DFT results

Si(001)/Si<sub>4</sub>O<sub>5</sub>N<sub>2</sub> interface, Si dangling bond (backed by three Si, a centre of the Pb family) near the interface, 0.9 Å from interface 1 on the Si side | hybrid DFT (HSE06) (remark: one site in one model; this method missed its lab check) | Fermi-contact term A<sub>iso</sub> for Si-29, atom of highest spin density, q = 0: -100.7 MHz
the gas-phase dissociation InBr3(NCMe) → InBr2(NCMe) + Br, NCMe: acetonitrile | B2GP-PLYP-D3(BJ)//ωB97X-D3(BJ) (remark: not checked against measurements) | bond strength (BDE, 0 K): 3.43 eV
low-cristobalite SiO<sub>2</sub>(101) (single-silanol coverage: 4.9 nm⁻²), band of the bend of OH bonded to Si (the lower in wavenumber of 2 such; 3 modes per cell) at the reacting site after the step O-H* + SiPh(OMe)3 → O-SiPh(OMe)2* + MeOH, lateral cell size 1.6 nm² | DFT (PBEsol) (remark: such values missed their lab check in r2SCAN+rVV10; the product may have lower forms) | intensity-weighted mean harmonic frequency: 921 1/cm
bare monoclinic HfO2(-111), ordered monolayer of the amine C10H6F17N (R-NH2 → RNH2*, R = 1H,1H,2H,2H-perfluorodecyl), 2.29 molecules per nm², 1 per cell | BEEF-vdW on rev-vdW-DF2 geometries (remark: this kind of calculation missed its lab check; such changes were mostly too negative) | work function shift ΔΦ on coating (vacuum-level step, excluding band bending): -0.63 eV
hexagonal wurtzite GaN(0001) slab between the C-terminated (111) surfaces of two TiC electrodes shorted together, 8 cation planes thick, rock-salt TiC strained to fit the film, single domain, at the interface that the polarization points toward | r2SCAN+rVV10 (remark: not checked against measurements; an interface reacted; the film reconstructed here) | height of the first electrode layer above the film's outermost cations: 1.16 angstrom | out-of-plane buckling of the electrode's atomic layer adjacent to the film: 0.00 angstrom | total Bader charge in the interface-side half of the electrode slab: 10.06 e/nm² | average net charge on the film's outermost nitrogen atoms from Bader analysis: -1.55 e | signed distance from the film's outermost cation plane to its outermost nitrogen atom (outward positive): 2.44 angstrom
pristine (101) face of TiO<sub>2</sub> in the anatase structure, ordered monolayer of the sulfonic acid C12H26O3S (R-SO3H → RSO3* + H*, R = dodecyl, H* on a surface anion), areal density 2.58 nm⁻², 1-molecule supercell | rev-vdW-DF2 (remark: this kind of calculation missed its lab check; such tilts were far too large) | chain tilt angle from the surface normal: 62 deg
amorphous oxide with a metal composition of In:Ga:Zn = 4:1:1, Zn atom (bonded to 5 O at 2.01 to 2.18 Å), pristine structure from quench run 2 | LAK on r2SCAN geometries (remark: such values missed their lab check; a learned potential made the glass) | zinc-67 quadrupolar coupling C_Q: 27.3 MHz
the reaction WOI4* → WOI3* + I* on W(110) | r2SCAN+rVV10//rev-vdW-DF2 (remark: the same calculation in rev-vdW-DF2 missed its lab check; a reactant or product has no intact minimum) | transition-state energy relative to the gas-phase reactant: -7.90 eV
gaseous SiO2, name: silicon dioxide | B2GP-PLYP-D3(BJ)//ωB97X-D3(BJ) | adiabatic ionization energy: 12.63 eV
gas-phase reaction AlH2(NEtMe) → AlH3 + MeN=CHMe | r2SCAN-D4//PBE0-D3(BJ) (remark: not checked against measurements; the saddle lies below the separated products) | ΔH‡ (298 K), one step: 123.0 kJ/mol
an isolated pair of neutral Na and Xe atoms, lowest electronic state found, head-on collision, by centre-of-mass energy | scalar-relativistic Hartree-Fock (remark: not checked against measurements) | apsis of the collision at 1 eV: 2.530 angstrom | apsis of the collision at 3 eV: 2.141 angstrom | apsis of the collision at 10 eV: 1.748 angstrom | apsis of the collision at 30 eV: 1.380 angstrom | apsis of the collision at 100 eV: 1.024 angstrom | apsis of the collision at 300 eV: 0.776 angstrom
HfSiO4 in I41/amd, N on O's site next to interstitial H, charge -1, spin 1/2, about C1 symmetry, nucleus: Hf with 8 O at 2.18 to 2.31 Å, with the most spin | DD-PBE0 on HSE06 geometries (remark: this charge is never the stable one) | Voronoi atomic spin population ρ: 0.655 electrons
dissociation of gaseous CF<sub>3</sub>SH into CF<sub>3</sub> and SH, parent molecule: trifluoromethanethiol | ωB97M-V//ωB97X-D3(BJ) (remark: not checked against measurements) | bond strength (BDE, 0 K): 3.35 eV
ZnInGaO4 in R3m, interstitial Ag, with the pure elements as reservoirs | rev-vdW-DF2 with HSE06 band edges (remark: a lower state may be missing; not checked against measurements) | formation energy ΔE<sub>f</sub> with the Fermi level at the center of the bandgap: 2.84 eV | stable charge state q at midgap E<sub>F</sub>: 1 e
CH<sub>2</sub>C(O)CHC(CH)O* fragmentation step giving CH<sub>2</sub>C(O)CHCO* + CH* on an Rh(111) slab | RPBE//rev-vdW-DF2 | activation barrier relative to the adsorbed reactant: 0.65 eV
hydrogen-occupied oxygen vacancy (one H) in a-In-Ga-Zn-O, metal atomic ratio In:Ga:Zn = 2:1:1, site-averaged | DD-PBE0 + transition-state theory with r2SCAN prefactors (remark: a learned potential made the glass; not checked against measurements) | log10 of the jump rate in Hz at 100 °C, lowest-barrier H hop between metal neighbours, charge state +1: -10.1 | log10 of the jump rate in Hz at 250 °C, lowest-barrier H hop between metal neighbours, charge state +1: -3.4 | log10 of the jump rate in Hz at 400 °C, lowest-barrier H hop between metal neighbours, charge state +1: 0.3